First-principles data

1. CaTiNbIr2 [I-4m2], Hf substituting for Ca, 1 in 5: OFR2 density of states N(E) averaged over approximately EF ± 0.4 eV 0.656 states/eV per atom
2. NiAu2Zn [P4/mmm], v_Zn (q = 0) defect, supercell of 32 atoms: DFT (PBEsol) (remark: doubtful) density of states N(E) averaged over approximately EF ± 0.4 eV 0.507 states/eV per atom
3. Pd2B [Pnnm], Ni substituting for Pd, 6.25% Ni: HSE12s density of states N(E) averaged over approximately EF ± 0.4 eV 0.205 states/eV per atom
4. CrB-type MnB, Ni_Mn defect, 1 of 12 replaced: DFT (PBEsol) density of states N(E) averaged over approximately EF ± 0.4 eV 0.649 states/eV per atom, degree of spin polarisation around EF 17.57 %, net μ_spin per cell 17.21 Bohr magnetons, maximum local spin moment 1.737 Bohr magnetons
5. Ba2NiO4 [I4/mmm]: r²SCAN+rVV10 density of states N(E) averaged over approximately EF ± 0.4 eV 0.892 states/eV per atom
6. CoCu4Al2 [R-3m], Fe_Cu defect (next to 12 Cu), 6.25% Fe substitution: DFT (PBEsol) density of states N(E) averaged over approximately EF ± 0.4 eV 0.590 states/eV per atom, degree of spin polarisation around EF -25.69 %, net μ_spin per cell 5.179 Bohr magnetons, maximum local spin moment 2.725 Bohr magnetons
7. V4AlS8 [F-43m]: DFT-LDA density of states N(E) averaged over approximately EF ± 0.4 eV 0.666 states/eV per atom
8. Ni5GaBi [P4/mmm]: r²SCAN+rVV10 density of states N(E) averaged over approximately EF ± 0.4 eV 0.660 states/eV per atom